DFT results

rev-vdW-DF2 predicts that the reaction NH* → H* + N* on Al/Ir-terminated IrAl(110) (remark: this method missed its lab check) has an activation energy (E_a) relative to the adsorbed reactant state of 1.52 eV.